Calculated properties

* the gas-phase dissociative ionization e⁻ + ScPhCl2 → ScCl2 + Ph⁺ + 2 e⁻: B2GP-PLYP-D3(BJ)//ωB97X-D3(BJ) (remark: not checked against measurements) thermochemical threshold energy at 0 K 11.86 eV
* gas-phase dissociative electron attachment e⁻ + Mn(iPr-amd)2 → Mn(iPr-amd) + iPr-amd⁻, iPr-amd: N,N'-diisopropylacetamidinato: r2SCAN-D4//ωB97X-D3(BJ) (remark: not checked against measurements) thermochemical threshold energy at 0 K 2.08 eV
* the gas-phase dissociative ionization e⁻ + LaH(OiPr)2 → LaH(OiPr) + OiPr⁺ (rearranged) + 2 e⁻: ωB97M-V//ωB97X-D3(BJ) (remark: not checked against measurements) thermochemical threshold energy at 0 K 10.48 eV
* the gas-phase dissociative ionization e⁻ + BCl2(NC4H8) → BCl2 + NC4H8⁺ (rearranged) + 2 e⁻, ligand: pyrrolidino: ωB97M-V//ωB97X-D3(BJ) (remark: not checked against measurements) thermochemical threshold energy at 0 K 10.66 eV
* gas-phase dissociative electron attachment e⁻ + Cr(acac) → Cr⁻ + acac, acac: acetylacetonato: CCSD(T)//ωB97X-D3(BJ) (remark: not checked against measurements) thermochemical threshold energy at 0 K 3.01 eV
* gas-phase dissociative ionization e⁻ + Cr(CO)4(NCMe) → Cr(CO)3(NCMe)⁺ (rearranged) + CO + 2 e⁻, NCMe: acetonitrile: PBE0-D3(BJ)//ωB97X-D3(BJ) (remark: not checked against measurements; a ground state's spin is unsure) thermochemical threshold energy at 0 K 7.49 eV
* dissociative ionization of gaseous AsH₂(NiPr₂) to AsH₂⁺ + NiPr₂ + 2e⁻ by electron impact: CCSD(T)//ωB97X-D3(BJ) (remark: not checked against measurements) thermochemical threshold energy at 0 K 11.53 eV
* the gas-phase dissociative ionization e⁻ + RhCp(vtms) → Rh(vtms) + Cp⁺ + 2 e⁻, vtms: vinyltrimethylsilane: B2GP-PLYP-D3(BJ)//ωB97X-D3(BJ) (remark: not checked against measurements) thermochemical threshold energy at 0 K 12.09 eV